* a-SiO2 (4.1 OH/nm²), reaction [C2H3O2]* + MoF6 → F* + [C2H3O2]MoF5 at a full inhibitor layer of acetic acid (bound by AcOH + OH* → C2H3O2* + H2O; 3.4 per nm²), 1.45 nm² supercell: r2SCAN+rVV10 (remark: an unconfirmed saddle; one patch of a glass that a learned potential made; the slab has a lower form) reacting Mo-O distance at the transition state 2.08 Å, reacting F-Si distance at the transition state 1.73 Å, reacting Mo-F distance at the transition state 2.18 Å, reacting O-Si distance at the transition state 2.10 Å
* a-Al2O3 (7.2 OH/nm²), reaction Mo(CO)6 → Mo(CO)5* + CO at a full inhibitor layer of isopropanol (bound by iPrOH + OH* → C3H7O* + H2O; 3.6 per nm²), less one molecule per cell,, 1.11 nm² supercell: r2SCAN+rVV10 (remark: one patch of a glass that a learned potential made; the slab has a lower form) reacting Mo-O distance at the transition state 2.85 Å, reacting Mo-C distance at the transition state 2.98 Å